DFT results

When RuCuAl4 (I422) is calculated with PET-OMat-S (machine-learned potential), the V/N is 15.7 Å³/atom.
We ran DFT-PBE on a nanosheet of GeS and found that its electron affinity χ is 3.11 eV.
We ran PBE+D3(BJ) on the (001) surface of Cd2P3I (C2/c) (11.1 Å film) and found that its ionisation energy is 4.95 eV.
We ran PET-OMat-S (machine-learned potential) on Be3CdS3Se (No. 160) and found that its formation energy per atom is -0.78 eV per atom.
When a (001)-oriented surface of stishovite (SiO2) (No. 136) (film thickness 6.7 Å) is calculated with PBE+D3(BJ), the ionisation energy is 6.77 eV. In experiments on SiO2 (amorphous), the ionisation energy is 9.4 eV.
We ran DFT-PBEsol on the (110) surface of MnCoAl2 (P4/mmm) (5.9 Å film) and found that its vacuum work function is 4.77 eV.
When TiMoN2O2 (No. 12) is calculated with DFT-PBEsol, the formation energy per atom is -1.62 eV per atom.
When a (001)-oriented surface of TiPtSi (No. 62) (film thickness 3.7 Å) is calculated with PW91 (remark: doubtful: it includes the strain energy of another functional's geometry), the surface energy is 2.16 J/m².